Simulation summary

Formula; Theory; Remark; Reaction threshold energy from thermochemistry at 0 K [eV]
the gas-phase ion-pair formation e⁻ + WH2Cl3 → WHCl3⁺ + H⁻ + e⁻; r²SCAN-D4//ωB97X-D3(BJ); "not checked against measurements; a structure keeps a stray imaginary mode"; 9.63
reaction TaHF₂(g) + e⁻ → TaF₂⁺(g) + H⁻(g) + e⁻; PBE0-D3(BJ)//ωB97X-D3(BJ); "not checked against measurements; a ground state's spin is unsure"; 10.58